| Crystal | System | Theory | Remark | Result |
|---|---|---|---|---|
| In-Ga-Zn oxide (amorphous, 2:3:1 metal atomic ratio) | Zn atom (bonded to 4 O; 3.66 Å from the defect) at an O vacancy (charge +2; the missing O was bonded to 2 In and 1 Ga; nearest metals In at 1.7 Å, Ga at 2.1 Å, In at 2.5 Å, Ga at 2.8 Å and Zn at 3.0 Å) | HSE06 on r2SCAN geometries | such values missed their lab check; a learned potential made the glass; includes a lasting rearrangement of the glass | quadrupole coupling C_Q of ⁶⁷Zn 7.7 MHz |
| Ga-Zn-O in the amorphous phase (Ga:Zn at. ratio 1:5) | Zn atom (bonded to 4 O; 2.46 Å from the defect) at interstitial H (charge +1; as a hydroxyl; nearest metals Zn at 2.5 Å, Zn at 2.5 Å, Ga at 2.7 Å, Zn at 2.9 Å and Zn at 3.3 Å) | r2SCAN | such values missed their lab check; a learned potential made the glass | quadrupole coupling C_Q of ⁶⁷Zn -14.1 MHz; field-gradient asymmetry η 0.19 |
| In-Zn-O in the amorphous phase (In:Zn at. ratio 1:5) | Zn atom (bonded to 4 O; 3.08 Å from the defect) at an O vacancy holding one H (charge -1; as H on metal; the missing O was bonded to 1 In and 3 Zn; nearest metals Zn at 1.6 Å, Zn at 1.9 Å, In at 2.1 Å, Zn at 2.5 Å and Zn at 3.1 Å) | HSE06 on r2SCAN geometries | such values missed their lab check; a learned potential made the glass; it may ionize in a larger cell; metals trap two of the electrons, and in HSE06 such forms are almost never as stable as charge +1 | quadrupole coupling C_Q of ⁶⁷Zn 19.8 MHz |
| In-Ga-Zn oxide (amorphous, 1:1:2 metal atomic ratio) | Zn atom (bonded to 4 O; 3.72 Å from the defect) at an O vacancy (charge +2; the missing O was bonded to 1 In and 2 Zn; nearest metals Zn at 2.0 Å, Zn at 2.4 Å, In at 2.7 Å, Ga at 3.1 Å and Ga at 3.5 Å) | r2SCAN | such values missed their lab check; a learned potential made the glass | quadrupole coupling C_Q of ⁶⁷Zn 47.3 MHz; field-gradient asymmetry η 0.17 |
| In-Ga-Zn oxide (amorphous, 2:1:3 metal atomic ratio) | Zn atom (bonded to 4 O; 3.55 Å from the defect) at interstitial H (charge -1; as a hydroxyl; nearest metals Zn at 2.5 Å, In at 2.7 Å, Zn at 2.7 Å, Zn at 2.8 Å and In at 3.1 Å) | HSE06 on r2SCAN geometries | such values missed their lab check; a learned potential made the glass; metals trap two of the electrons, and in HSE06 such forms are almost never as stable as charge +1; includes a lasting rearrangement of the glass | quadrupole coupling C_Q of ⁶⁷Zn 13.8 MHz |
| Ga-Zn-O in the amorphous phase (Ga:Zn at. ratio 1:2) | Zn atom (bonded to 4 O; 2.10 Å from the defect) at an O vacancy with one H 3.9 Å away (charge -1; as H on metal; the missing O was bonded to 4 Zn; the metals nearest to the vacant site are Zn at 1.6 Å, Zn at 1.8 Å, Zn at 1.9 Å, Zn at 2.1 Å and Zn at 2.9 Å) | r2SCAN | such values missed their lab check; a learned potential made the glass; it may ionize in a larger cell; metals trap two of the electrons, and in HSE06 such forms are almost never as stable as charge +1 | quadrupole coupling C_Q of ⁶⁷Zn -19.4 MHz; field-gradient asymmetry η 0.55 |
| amorphous In-Ga-Zn oxide (In:Ga:Zn = 1:1:4) | Zn atom (bonded to 4 O; 3.25 Å from the defect) at an O vacancy (charge 0; the missing O was bonded to 2 In and 2 Zn; nearest metals In at 1.5 Å, Zn at 1.8 Å, Zn at 2.2 Å, Ga at 3.0 Å and In at 3.1 Å) | HSE06 on r2SCAN geometries | such values missed their lab check; a learned potential made the glass | quadrupole coupling C_Q of ⁶⁷Zn 39.7 MHz |
| amorphous In-Ga-Zn oxide (In:Ga:Zn = 5:1:6) | Zn atom (bonded to 5 O; to 4 O without the defect; 3.63 Å from the defect) at an O vacancy with one H 2.5 Å away (charge -1; as H on metal; the missing O was bonded to 2 In and 2 Zn; the metals nearest to the vacant site are In at 1.6 Å, In at 1.9 Å, In at 2.5 Å, Zn at 2.5 Å and Zn at 2.8 Å) | r2SCAN | such values missed their lab check; a learned potential made the glass; it may ionize in a larger cell; metals trap two of the electrons, and in HSE06 such forms are almost never as stable as charge +1; includes a lasting rearrangement of the glass; the sign means little, as η is near 1 | quadrupole coupling C_Q of ⁶⁷Zn -13.1 MHz; field-gradient asymmetry η 0.97 |
| In-Zn-O in the amorphous phase (In:Zn at. ratio 1:2) | Zn atom (bonded to 5 O; 2.81 Å from the defect) at interstitial H (charge -1; as H on metal; nearest metals In at 1.9 Å, In at 2.0 Å, Zn at 2.8 Å, In at 2.9 Å and Zn at 3.1 Å) | LAK on r2SCAN geometries | such values missed their lab check; a learned potential made the glass; usually not the lowest form at this charge | quadrupole coupling C_Q of ⁶⁷Zn 16.2 MHz |
| In-Zn-O in the amorphous phase (In:Zn at. ratio 1:1) | Zn atom (bonded to 4 O at 1.98 to 2.09 Å), quenched structure 6, no defects | r2SCAN | such values missed their lab check; a learned potential made the glass | quadrupole coupling C_Q of ⁶⁷Zn 25.1 MHz; field-gradient asymmetry η 0.64 |
| amorphous In-Zn oxide (In:Zn = 1:3) | Zn atom (bonded to 5 O; to 4 O without the defect; 2.67 Å from the defect) at interstitial H (charge -1; as a hydroxyl; nearest metals Zn at 2.5 Å, In at 2.5 Å, Zn at 2.6 Å, In at 2.7 Å and Zn at 2.7 Å) | LAK on r2SCAN geometries | such values missed their lab check; a learned potential made the glass; it may ionize in a larger cell; metals trap two of the electrons, and in HSE06 such forms are almost never as stable as charge +1 | quadrupole coupling C_Q of ⁶⁷Zn 26.8 MHz |
| In-Ga-Zn oxide (amorphous, 1:3:6 metal atomic ratio) | Zn atom (bonded to 4 O; 3.54 Å from the defect) at an O vacancy holding one H (charge -1; as H on metal; the missing O was bonded to 1 In, 1 Ga and 2 Zn; nearest metals Zn at 1.9 Å, Zn at 2.0 Å, Ga at 2.0 Å, In at 2.2 Å and Zn at 2.8 Å) | LAK on r2SCAN geometries | such values missed their lab check; a learned potential made the glass; it may ionize in a larger cell; metals trap two of the electrons, and in HSE06 such forms are almost never as stable as charge +1 | quadrupole coupling C_Q of ⁶⁷Zn 12.4 MHz |